Calculated properties

HSE06 (relaxed in HSE06) + transition-state theory with r²SCAN prefactors gives H interstitial in amorphous In-Zn-O (In:Zn = 1:2) (averaged across samples) (remark: a learned potential made the glass; the activation energy is too high, to judge by measurements) a log10 D (cm²/s) at 100 °C, q = +1 of -17.0, a log10 D (cm²/s) at 200 °C, q = +1 of -13.7, a log10 D (cm²/s) at 300 °C, q = +1 of -11.5 and a log10 D (cm²/s) at 400 °C, q = +1 of -9.9.
HSE06 on r²SCAN geometries gives an H atom (neighbours In at 1.75 Å (which has 4 O); nearest O at 2.56 and 2.69 Å) at an O vacancy with one H 2.8 Å away (charge -1; as H on metal; the missing O was bonded to 4 In; the metals nearest to the vacant site are In at 1.8 Å, In at 2.1 Å, In at 2.1 Å, In at 2.6 Å and In at 3.7 Å) in amorphous In2O3 (remark: such values missed their lab check, which had only other elements; a learned potential made the glass; it may ionize in a larger cell; metals trap two of the electrons, and in HSE06 such forms are almost never as stable as charge +1) a C_Q(²H) of 0.055 MHz and a η_Q of 0.10.
r²SCAN gives H interstitial in amorphous SnO2 (charge +1 (hydroxyl), O–Sn bond lengths 2.03 and 2.06 Å, H to next O 1.58 Å) (remark: a learned potential made the glass; this method's wavenumbers just missed their lab check) an O-H stretching vibration wavenumber without anharmonic correction of 2748 cm^-1, an O–H bond length of 1.014 Å and a net charge on H by Bader partitioning of 0.64 e.
HSE06 gives an Al-on-Mg substitution (AlMg) in ordered Mg0.25Zn0.75Se (P-43m, cubic) (ordered phase of the alloy) an Al–Se nearest-neighbour bond length for charge +1 of 2.41 Å and an off-centre displacement of the Al atom at charge +1 of 0.00 Å.
HSE06 on r²SCAN+rVV10 geometries gives wz-ZnO with a cation-site Ca concentration of 25% (film orientation (0001), +1% biaxial strain, single quasi-random Zn36Ca12O48 supercell, lowest unconstrained path located for switching 48 formula units) a calculated electronic band gap (at the transition state) of 3.15 eV.
binary-encounter-Bethe (BEB) theory on G0W0 levels//ωB97X-D3(BJ) gives gaseous Rh(Me-amd)(CO)2 (name: dicarbonyl(N,N'-dimethylacetamidinato)rhodium) (remark: not checked against measurements) a maximum total electron-impact ionization cross section of 28.4 Å² and an electron energy at the ionization cross section maximum of 79 eV.
harmonic transition-state theory on RPBE//rev-vdW-DF2 gives the reaction Cu(hfac)(vtms)* → Cu(vtms)* + hfac* on Al/Cu-terminated θ-CuAl2(101) (hfac: hexafluoroacetylacetonate, vtms: vinyltrimethylsilane, SiC5H12) (remark: the surface itself rearranges) a log10 k_b (s⁻¹ per site, unit coverages) at 300 °C of 12.5.
finite-field PBEsol gives those unreacted O-H bonds that were held in place (4 per cell) around the step O-H* + SiMe3(NMe2) → O-SiMe3* + HNMe2 on hydroxylated (0001) surface of wurtzite ZnO with 5.6 bridging OH groups per nm² (in-plane cell area of 1.1 nm²) (remark: not checked against measurements; the slab has an unscreened polarization field; each bond is taken as a local mode) a sum of the infrared intensities of their stretching vibrations before the step, for light polarized along the surface normal of 6 km/mol.